Computed values

We ran DFT (PBEsol) on CaBiAsO6 (P312, No. 149) (+1% biaxial strain in the (11-20) plane) and found that its low-frequency dielectric constant is 12.5.

We ran DFT (PBEsol) on SnGeHfO6 (P312, No. 149) and found that its low-frequency dielectric constant is 18.7.

We ran r2SCAN meta-GGA on Mg2BiSbO6 (R-3) and found that its low-frequency dielectric constant is 25.9.

When KNaCdTe2 (I-4m2) is calculated with r2SCAN meta-GGA, the low-frequency dielectric constant is 15.9.